crystal & system & method & remark & quadrupole coupling C_Q of ¹⁷O [MHz] \\
\hline
low-density amorphous structure of InGaZnO$_4$ at 4.75 grams per cubic centimetre & O atom (bonded to 1 In and 2 Ga; to 1 In, 1 Ga and 1 Zn without the defect; 1.56 Å from the defect) at an O vacancy (charge 0; the missing O was bonded to 2 Ga and 1 Zn; nearest metals Ga at 2.1 Å, Ga at 2.4 Å, Zn at 2.6 Å, In at 3.6 Å and In at 3.6 Å) & LAK on r²SCAN geometries & such values missed their lab check; a learned potential made the glass & 5.32 \\